Calculated properties

C on N's site next to interstitial H in h-BN [P63/mmc] (at the measured lattice, charge 0) was studied in r2SCAN meta-GGA, where its B Bader charge (mean of 3 atoms, 1.7 Å from defect centre) equals 2.13 e, its N Bader charge (mean of 6 atoms, 2.7 Å from defect centre) equals -2.22 e, its net Bader charge of one boron atom located 2.7 Å from the centre of the defect equals 2.21 e, its net Bader charge of one boron atom located 3.0 Å from the centre of the defect equals 2.22 e, its N Bader charge (mean of 3 atoms, 3.0 Å from defect centre) equals -2.22 e and its B Bader charge (mean of 3 atoms, 3.9 Å from defect centre) equals 2.22 e.